Computed values

amorphous InGaZnO4 (a-InGaZnO4), O atom (neighbours Ga at 1.90 Å (which has 4 O), Ga at 1.90 Å (4 O), Zn at 2.09 Å (4 O), Zn at 2.20 Å (5 O); 2.72 Å from the defect) at an O vacancy (charge +2; the missing O was bonded to 1 Ga and 3 Zn; nearest metals Zn at 2.1 Å, Zn at 2.6 Å, Zn at 2.7 Å, Ga at 2.9 Å and In at 3.5 Å), 1 eV broadening, energy scale calibrated to ZnO's measured peak
functional: r2SCAN with half a core hole
remark: such values missed their lab check; a learned potential made the glass
O K-edge absorption threshold (taken at a cross-section of 0.25 Mb): 531.54 eV
O K-edge XAS centroid (528–548 eV): 539.23 eV
O K-edge XAS peak position (1st of 3 peaks): 535.2 eV
energy position of oxygen K-edge XANES peak 2 of 3: 538.3 eV
oxygen K-edge NEXAFS peak position (3rd peak out of 3): 543.3 eV